Computed values

With r2SCAN+rVV10, we obtain for ZrCp(NMe2)3 adsorbed on α-cristobalite SiO2(101) with 2.4 OSiMe3 and 2.4 OH per nm² (coverage 0.61 per nm², intact) (remark: distant slab atoms move, so it may depend on the cell's size; one of several forms of this termination) a closest nonbonded contact between adsorbate Zr and surface H of 3.46 Å, a largest Δr(Zr–C) upon adsorption of -0.052 Å and a largest Δr(Zr–N) upon adsorption of 0.031 Å.